Relaxed structures from a DFT study of Ge on Si's site at the C core of the 90° Shockley partial in SiC (F-43m)

They can include metastable forms and reference structures, such as a clean host or a free molecule. Learned potentials proposed many of the starting structures, and made any amorphous part.

The defect in the dipole's cell (C288GeSi287), relaxed in r2SCAN:
576
Lattice="15.0888 -15.1411 0.0158 16.9147 15.1411 -0.0209 0 0 12.3218" pbc="T T T"
Si 17.458 -12.285 0.011
C 12.054 -10.414 0.01
Si 13.837 -9.778 0.009
C 8.445 -7.876 0.017
C 13.823 -7.883 0.006
Si 15.608 -7.255 0.006
C 15.643 -5.365 0.005
C 20.928 -5.383 0.006
Si 22.701 -4.788 0.022
Si 6.6 -4.692 0.011
Si 17.43 -4.738 0.003
C 17.532 -2.851 0.001
C 22.753 -2.9 0.023
C 27.846 -2.917 0.007
C 6.524 -2.802 0.006
C 12.194 -2.823 0
Si 2.874 -2.194 0.011
Si 14.032 -2.197 0.003
C 2.614 -0.307 0.032
C 14.291 -0.314 0.004
Si 0.81 0.322 0.004
Si 6.05 0.362 0.017
C 16.278 2.211 -0.002
C 27.268 2.159 0.005
Si 18.08 2.844 -0.005
Si 29.044 2.83 -0.007
Si 12.824 2.898 0
C 18.154 4.735 0.001
C 23.555 4.696 0.029
C 12.867 4.764 0.005
Si 25.355 5.339 0.005
Si 14.63 5.377 0.003
Si 19.949 5.361 0.005
C 9.341 7.24 -0.003
C 14.637 7.255 0.006
C 19.966 7.258 0.002
Si 11.105 7.85 0.019
Si 16.4 7.889 0
Si 21.756 7.892 0.007
C 11.082 9.713 0.047
C 16.363 9.775 -0.004
C 21.731 9.793 -0.004
Si 12.828 10.354 0.005
Si 18.127 10.411 -0.007
C 18.03 12.3 -0.015
Si 14.471 12.908 -0.018
Si 10.913 0.5 0.138
Si 23.552 2.774 0.067
Si 24.524 -2.325 0.169
C 25.056 -0.501 0.604
Si 8.813 0.505 1.166
C 26.592 -0.494 1.315
C 9.41 -2.731 1.449
C 13.052 -12.934 1.546
C 14.738 -10.406 1.549
C 20.031 -10.367 1.53
Si 16.506 -9.772 1.547
C 11.131 -7.885 1.547
C 16.491 -7.885 1.545
C 21.777 -7.883 1.538
Si 12.93 -7.253 1.548
Si 18.262 -7.252 1.544
Si 23.547 -7.296 1.55
C 12.966 -5.352 1.548
C 18.293 -5.37 1.544
C 7.55 -5.294 1.547
Si 20.068 -4.756 1.546
Si 9.368 -4.659 1.508
Si 14.772 -4.73 1.546
C 20.151 -2.871 1.54
C 14.877 -2.837 1.548
Si 11.338 -2.151 1.527
Si 16.693 -2.205 1.541
C 22.193 -0.405 1.537
C 16.925 -0.318 1.531
Si 18.745 0.311 1.506
Si 30.174 0.312 1.511
C 3.26 2.229 1.533
C 13.647 2.219 1.541
C 18.961 2.201 1.529
C 8.448 2.318 1.466
Si 15.425 2.85 1.541
Si 20.793 2.821 1.54
Si 4.982 2.904 1.516
Si 10.2 2.946 1.524
C 15.496 4.737 1.542
C 20.845 4.723 1.547
C 26.245 4.669 1.539
C 10.22 4.794 1.538
Si 6.697 5.401 1.507
Si 11.989 5.38 1.544
Si 17.275 5.37 1.541
C 17.291 7.261 1.541
C 22.668 7.258 1.55
Si 13.748 7.872 1.547
Si 19.07 7.894 1.541
C 13.714 9.749 1.548
C 19.04 9.79 1.536
Si 15.463 10.396 1.536
Si 20.82 10.433 1.535
C 15.371 12.281 1.523
Si 17.109 12.931 1.523
C 16.887 14.822 1.518
Si 14.814 -12.295 1.55
Si 11.132 -9.802 1.552
Si 7.546 -7.227 1.559
C 23.543 -5.447 1.559
Si 25.292 -4.84 1.625
C 3.824 -2.811 1.555
Si 21.929 -2.282 1.561
Si 26.966 -2.33 1.554
Si 5.609 -2.143 1.568
C 5.335 -0.256 1.613
C 11.755 -0.3 1.589
Si 3.48 0.344 1.564
Si 13.498 0.328 1.559
Si 26.27 2.729 1.552
Si 22.655 5.336 1.569
C 11.989 7.242 1.556
C 25.264 -2.996 1.714
C 24.385 2.108 1.658
Si 23.93 0.228 1.88
C 9.091 -0.276 2.893
Si 8.601 -2.103 3.021
C 29.279 -0.336 3.01
Si 21.339 0.269 3.031
Si 27.403 0.265 2.963
Si 7.578 2.946 3.014
C 7.58 4.801 3.042
C 15.714 -12.926 3.089
Si 17.464 -12.286 3.092
C 12.051 -10.421 3.089
C 17.395 -10.402 3.087
Si 13.835 -9.782 3.087
Si 19.15 -9.761 3.081
C 8.442 -7.882 3.096
C 13.824 -7.887 3.086
C 19.132 -7.889 3.083
Si 15.608 -7.256 3.085
Si 20.896 -7.276 3.08
Si 10.237 -7.229 3.084
C 15.646 -5.366 3.084
C 20.905 -5.419 3.085
C 10.257 -5.301 3.071
Si 22.672 -4.851 3.094
Si 12.081 -4.703 3.087
Si 17.432 -4.736 3.083
Si 6.652 -4.635 3.094
C 22.679 -3.027 3.095
C 27.849 -2.904 3.101
C 12.164 -2.805 3.096
C 17.535 -2.848 3.081
C 6.646 -2.667 3.092
Si 2.866 -2.197 3.088
Si 14.023 -2.191 3.091
Si 19.326 -2.224 3.078
C 2.623 -0.306 3.087
C 14.292 -0.308 3.113
C 19.544 -0.335 3.059
Si 0.822 0.324 3.07
Si 10.863 0.346 3.091
Si 16.098 0.324 3.089
C 11.015 2.236 3.06
C 16.284 2.212 3.079
C 21.657 2.159 3.098
C 27.244 2.164 3.065
C 5.822 2.351 3.068
Si 18.086 2.843 3.075
Si 29.033 2.82 3.06
Si 12.789 2.854 3.076
C 12.847 4.734 3.083
C 18.159 4.737 3.079
C 23.546 4.684 3.129
Si 25.352 5.33 3.087
Si 9.343 5.398 3.073
Si 14.618 5.363 3.082
Si 19.955 5.365 3.085
C 14.629 7.244 3.085
C 9.339 7.25 3.082
C 19.976 7.27 3.081
Si 11.108 7.845 3.101
Si 16.396 7.883 3.081
Si 21.771 7.909 3.086
C 11.092 9.697 3.128
C 16.36 9.771 3.076
C 21.762 9.832 3.076
Si 12.827 10.357 3.093
Si 18.124 10.408 3.074
C 18.025 12.297 3.064
Si 14.466 12.917 3.055
Si 6.013 0.501 3.215
Si 23.533 2.759 3.186
Si 24.358 -2.352 3.27
C 23.849 -0.518 3.742
Si 8.105 0.51 4.25
C 22.307 -0.503 4.412
C 26.737 -0.381 4.547
C 8.438 2.32 4.549
C 13.038 -12.938 4.622
Si 14.808 -12.3 4.628
C 14.734 -10.409 4.629
C 20.029 -10.364 4.63
Si 11.15 -9.78 4.629
Si 16.504 -9.774 4.627
C 11.14 -7.872 4.623
C 16.489 -7.888 4.626
C 21.779 -7.882 4.621
Si 18.259 -7.256 4.623
Si 23.548 -7.287 4.638
Si 7.544 -7.23 4.637
Si 12.936 -7.248 4.625
C 12.972 -5.352 4.622
C 18.288 -5.376 4.624
C 23.547 -5.434 4.645
C 7.549 -5.299 4.633
Si 20.062 -4.768 4.623
Si 9.364 -4.662 4.623
Si 14.776 -4.73 4.624
C 20.137 -2.894 4.622
C 3.806 -2.83 4.623
C 14.885 -2.841 4.624
C 9.402 -2.734 4.619
Si 21.908 -2.331 4.613
Si 26.962 -2.274 4.631
Si 16.698 -2.204 4.622
Si 5.574 -2.144 4.628
C 16.937 -0.319 4.622
Si 3.417 0.336 4.646
Si 13.433 0.34 4.649
Si 18.74 0.315 4.605
Si 30.153 0.31 4.57
C 3.253 2.229 4.622
C 13.635 2.221 4.621
C 18.948 2.206 4.618
Si 15.422 2.847 4.618
Si 20.774 2.822 4.622
Si 26.339 2.808 4.637
Si 4.978 2.909 4.62
Si 10.194 2.9 4.598
C 15.493 4.735 4.622
C 20.839 4.723 4.628
C 26.279 4.713 4.622
C 10.216 4.765 4.608
Si 22.647 5.343 4.649
Si 6.699 5.399 4.594
Si 11.984 5.369 4.626
Si 17.274 5.366 4.62
C 11.988 7.234 4.637
C 17.289 7.257 4.62
C 22.664 7.261 4.63
Si 13.748 7.866 4.626
Si 19.069 7.89 4.621
C 13.717 9.741 4.627
C 19.036 9.783 4.614
Si 15.462 10.396 4.615
Si 20.814 10.424 4.614
C 15.37 12.286 4.601
Si 17.11 12.933 4.601
C 16.889 14.825 4.584
Si 25.303 -4.83 4.683
C 25.282 -2.979 4.739
Si 11.294 -2.154 4.651
C 5.162 -0.282 4.682
C 11.573 -0.269 4.695
C 24.558 2.142 4.742
Si 24.993 0.258 4.958
C 7.824 -0.284 5.961
Si 21.515 0.26 6.045
Si 8.319 -2.137 6.093
C 19.633 -0.338 6.103
C 29.362 -0.339 6.126
Si 27.569 0.263 6.081
C 21.69 2.16 6.138
C 5.873 2.256 6.144
Si 7.587 2.933 6.102
C 7.579 4.788 6.128
Si 9.345 5.384 6.147
C 18.03 12.3 6.146
Si 14.472 12.907 6.143
C 15.708 -12.926 6.17
Si 17.458 -12.285 6.172
C 12.054 -10.414 6.171
C 17.395 -10.397 6.168
Si 13.837 -9.778 6.17
Si 19.148 -9.743 6.163
C 8.443 -7.879 6.177
C 13.824 -7.882 6.167
C 19.138 -7.87 6.164
Si 15.609 -7.254 6.167
Si 20.907 -7.256 6.162
Si 10.241 -7.239 6.164
C 15.646 -5.363 6.166
C 20.929 -5.383 6.167
C 10.272 -5.327 6.151
Si 22.703 -4.79 6.182
Si 6.6 -4.693 6.172
Si 12.09 -4.715 6.162
Si 17.433 -4.734 6.164
C 22.757 -2.905 6.183
C 27.848 -2.918 6.167
C 6.524 -2.803 6.167
C 12.194 -2.823 6.161
C 17.539 -2.845 6.162
Si 2.874 -2.194 6.172
Si 14.033 -2.197 6.164
Si 19.338 -2.221 6.153
C 2.614 -0.307 6.193
C 14.292 -0.314 6.165
Si 0.81 0.322 6.165
Si 16.091 0.323 6.153
Si 6.049 0.361 6.177
C 16.277 2.212 6.16
C 27.268 2.158 6.166
C 11.071 2.345 6.154
Si 18.079 2.844 6.156
Si 23.544 2.758 6.226
Si 29.044 2.83 6.154
Si 12.823 2.898 6.161
C 18.153 4.735 6.162
C 23.549 4.685 6.189
C 12.867 4.764 6.166
Si 25.352 5.333 6.165
Si 14.629 5.378 6.164
Si 19.949 5.357 6.166
C 9.342 7.237 6.157
C 14.636 7.255 6.167
C 19.966 7.256 6.163
Si 11.105 7.848 6.179
Si 16.4 7.889 6.161
Si 21.755 7.89 6.168
C 11.084 9.711 6.206
C 16.363 9.776 6.156
C 21.73 9.791 6.157
Si 12.829 10.353 6.165
Si 18.127 10.411 6.154
Si 24.527 -2.326 6.329
Si 10.912 0.5 6.299
C 25.063 -0.502 6.764
Si 8.812 0.505 7.327
C 26.594 -0.495 7.477
C 9.409 -2.731 7.609
C 22.176 -0.382 7.639
C 8.448 2.318 7.627
C 13.052 -12.935 7.707
Si 14.814 -12.295 7.711
C 14.738 -10.405 7.709
C 20.031 -10.368 7.691
Si 11.132 -9.803 7.713
Si 16.506 -9.771 7.708
C 11.13 -7.885 7.708
C 16.492 -7.884 7.706
C 21.777 -7.884 7.698
Si 12.93 -7.253 7.709
Si 18.263 -7.251 7.705
Si 23.548 -7.298 7.71
Si 7.545 -7.229 7.72
C 23.546 -5.452 7.717
C 12.967 -5.352 7.708
C 18.294 -5.369 7.704
C 7.55 -5.295 7.708
Si 20.069 -4.755 7.706
Si 9.367 -4.66 7.669
Si 14.773 -4.729 7.707
C 20.152 -2.869 7.701
C 3.824 -2.811 7.716
C 14.879 -2.836 7.709
Si 21.929 -2.275 7.712
Si 26.969 -2.331 7.714
Si 11.337 -2.151 7.687
Si 16.696 -2.204 7.701
Si 5.609 -2.143 7.729
C 11.754 -0.299 7.75
C 16.935 -0.318 7.688
Si 3.48 0.344 7.725
Si 13.497 0.328 7.719
Si 18.76 0.312 7.66
Si 30.174 0.312 7.672
C 3.26 2.229 7.694
C 13.647 2.22 7.702
C 18.96 2.2 7.69
Si 26.269 2.729 7.712
Si 20.794 2.807 7.694
Si 4.982 2.903 7.677
Si 10.2 2.945 7.686
Si 15.424 2.851 7.702
C 15.495 4.737 7.703
C 20.846 4.712 7.704
C 26.244 4.668 7.7
C 10.22 4.793 7.699
Si 22.654 5.331 7.728
Si 6.697 5.4 7.668
Si 11.989 5.379 7.706
Si 17.274 5.37 7.702
C 11.989 7.242 7.717
C 17.29 7.261 7.702
C 22.667 7.255 7.71
Si 13.748 7.872 7.708
Si 19.07 7.895 7.701
C 13.714 9.749 7.709
C 19.04 9.79 7.696
Si 15.463 10.396 7.697
Si 20.82 10.433 7.696
C 15.371 12.281 7.684
Si 17.109 12.931 7.684
C 16.887 14.822 7.679
Si 25.295 -4.843 7.783
C 5.335 -0.256 7.774
C 24.384 2.109 7.816
C 25.269 -3.001 7.87
Si 23.926 0.232 8.022
C 9.091 -0.276 9.054
Si 27.403 0.264 9.124
C 15.714 -12.926 9.25
C 12.051 -10.421 9.249
C 17.395 -10.402 9.248
Si 13.834 -9.782 9.248
Si 19.15 -9.761 9.242
C 13.824 -7.887 9.247
C 19.132 -7.889 9.243
Si 15.608 -7.256 9.246
Si 20.896 -7.276 9.241
Si 10.237 -7.229 9.245
C 15.646 -5.366 9.245
C 20.905 -5.419 9.245
C 10.257 -5.301 9.232
Si 22.674 -4.854 9.249
Si 12.081 -4.703 9.248
Si 17.433 -4.736 9.244
C 22.685 -3.032 9.241
C 17.536 -2.848 9.241
Si 2.866 -2.197 9.249
Si 19.327 -2.224 9.238
Si 8.6 -2.103 9.182
C 2.623 -0.306 9.248
C 19.546 -0.335 9.219
C 29.279 -0.336 9.172
Si 0.822 0.324 9.231
Si 16.098 0.324 9.245
Si 21.341 0.268 9.161
C 11.014 2.236 9.221
C 16.285 2.212 9.239
C 27.243 2.164 9.225
C 5.822 2.351 9.229
Si 18.087 2.842 9.235
Si 29.033 2.82 9.221
Si 7.578 2.946 9.175
Si 12.789 2.854 9.237
C 12.846 4.734 9.245
C 18.159 4.737 9.239
C 7.58 4.8 9.203
Si 25.352 5.33 9.247
Si 9.343 5.397 9.235
Si 14.618 5.363 9.243
Si 19.955 5.366 9.241
C 14.629 7.244 9.246
C 9.339 7.25 9.243
C 19.976 7.27 9.239
Si 16.396 7.883 9.242
Si 21.771 7.909 9.245
C 16.36 9.771 9.237
C 21.762 9.832 9.236
Si 18.123 10.408 9.234
C 18.025 12.297 9.225
Si 14.466 12.917 9.217
Si 17.464 -12.286 9.253
C 8.442 -7.882 9.257
Si 6.652 -4.635 9.254
C 27.85 -2.904 9.263
C 12.164 -2.805 9.257
C 6.646 -2.667 9.252
Si 14.023 -2.191 9.251
C 14.292 -0.308 9.271
Si 10.863 0.346 9.252
C 21.657 2.157 9.259
Si 23.533 2.758 9.346
C 23.546 4.683 9.29
Si 11.108 7.845 9.263
C 11.092 9.697 9.29
Si 12.828 10.357 9.255
Si 24.366 -2.356 9.419
Si 6.013 0.501 9.376
C 23.858 -0.522 9.872
Si 8.105 0.51 10.411
C 22.333 -0.537 10.496
C 26.736 -0.381 10.709
Si 30.153 0.31 10.731
C 8.438 2.32 10.71
C 16.889 14.825 10.745
C 13.038 -12.938 10.783
Si 14.808 -12.3 10.789
C 14.734 -10.409 10.79
C 20.029 -10.364 10.791
Si 11.15 -9.78 10.79
Si 16.504 -9.774 10.788
C 11.14 -7.872 10.784
C 16.489 -7.888 10.787
C 21.778 -7.882 10.782
Si 18.259 -7.256 10.784
Si 23.548 -7.286 10.799
Si 7.544 -7.228 10.798
Si 12.936 -7.248 10.786
C 12.972 -5.352 10.783
C 18.288 -5.377 10.785
C 23.546 -5.432 10.806
C 7.549 -5.298 10.793
Si 20.062 -4.769 10.783
Si 25.302 -4.829 10.844
Si 9.365 -4.661 10.784
Si 14.775 -4.73 10.785
C 20.138 -2.893 10.781
C 3.806 -2.83 10.784
C 14.884 -2.841 10.785
C 9.402 -2.733 10.78
Si 21.914 -2.344 10.76
Si 26.961 -2.273 10.792
Si 11.295 -2.153 10.812
Si 16.696 -2.206 10.781
Si 5.574 -2.144 10.789
C 5.162 -0.282 10.843
C 16.928 -0.319 10.778
Si 3.418 0.336 10.807
Si 13.434 0.34 10.808
Si 18.727 0.315 10.761
C 3.253 2.229 10.783
C 13.636 2.221 10.782
C 18.95 2.206 10.78
Si 15.423 2.847 10.778
Si 20.774 2.837 10.778
Si 26.339 2.807 10.798
Si 4.978 2.909 10.781
Si 10.194 2.9 10.759
C 15.493 4.735 10.782
C 20.837 4.734 10.784
C 26.279 4.713 10.783
C 10.216 4.766 10.77
Si 22.648 5.347 10.809
Si 6.699 5.399 10.754
Si 11.984 5.369 10.787
Si 17.274 5.366 10.78
C 11.987 7.234 10.799
C 17.289 7.257 10.781
C 22.665 7.264 10.791
Si 13.748 7.867 10.788
Si 19.069 7.89 10.78
C 13.717 9.741 10.788
C 19.036 9.783 10.774
Si 15.462 10.396 10.776
Si 20.814 10.424 10.775
C 15.37 12.286 10.763
Si 17.11 12.933 10.763
C 25.28 -2.977 10.899
C 11.574 -0.269 10.855
C 24.555 2.141 10.902
Si 24.99 0.256 11.11
C 7.824 -0.284 12.122
Ge 21.519 0.263 12.192
Si 27.568 0.264 12.242
C 15.708 -12.926 12.331
C 17.395 -10.398 12.329
Si 19.148 -9.743 12.324
C 19.137 -7.87 12.325
Si 20.907 -7.256 12.323
Si 10.242 -7.237 12.325
C 10.272 -5.326 12.312
Si 12.091 -4.714 12.323
Si 19.327 -2.232 12.315
Si 8.319 -2.137 12.254
C 19.568 -0.356 12.269
C 29.361 -0.339 12.287
Si 16.089 0.323 12.314
C 21.697 2.232 12.302
C 5.873 2.256 12.305
C 11.071 2.345 12.314
Si 7.587 2.933 12.263
C 7.579 4.789 12.289
Si 9.344 5.385 12.309
